Simulation summary

r2SCAN gives the scandium yttrium aluminum nitride Sc₂YAl₂N₅ (No. 166) a calculated electronic band gap of 0.83 eV.
LDA gives ZrGe2SiO8 (Cmm2) a calculated electronic band gap of 2.43 eV.